First-principles data

At the HSE level, Cd$_3$Hg$_3$Se$_2$Te$_2$S$_2$ in Cm, no. 8 (remark: doubtful: it includes the strain energy of another functional's geometry) shows an energy of mixing ΔE$_{mix}$ (reference states: Cd$_3$Hg$_3$Se$_2$Te$_4$ and Cd$_3$Hg$_3$Se$_2$S$_4$, both in space group Cm) of 14.05 meV atom⁻¹.